First-principles data

| Crystal | Symmetry | Theory | Remark | ΔEf [eV per atom] |
|---|---|---|---|---|
| monoclinic Rb4TeSeS4 | Cm, no. 8 | WC | doubtful: it includes the strain energy of another functional's geometry | -0.81 |
| monoclinic YScS3 | C2/m, no. 12 | rVV10 | - | -2.09 |
| Na2RbPS4 | I-42m | SOGGA | - | -0.90 |
| SrCa4CdSe6 | C2/m | SCAN | doubtful: it includes the strain energy of another functional's geometry | -1.99 |
| CoNiAl2 | P4/mmm | RPA@PBEsol | doubtful: it includes the strain energy of another functional's geometry | -0.55 |
| tetragonal Ir5Rh | P4/mmm, no. 123 | HSE06 | doubtful: it includes the strain energy of another functional's geometry | 0.00 |
| orthorhombic Tl2PdO2 | Cmc21, no. 36 | HSE06 | doubtful: it relaxed to a cell whose proportions differ from the given one's by over 8% | -0.52 |
| orthorhombic Na2PdClBr3 | Amm2, no. 38 | PBEsol | - | -1.17 |
| orthorhombic SnSi5C6 | Pmm2, no. 25 | PET-OMAD-S (machine-learned potential) | - | -0.05 |
| tetragonal Cs5AuO2S | P4/mmm, no. 123 | SevenNet-l3i5 (machine-learned potential) | - | -0.99 |
| hexagonal InCu | P63/mmc, no. 194 | RPA@r2SCAN | - | 0.03 |
| Na2PbS2 | P-3m1 | r2SCAN | - | -1.02 |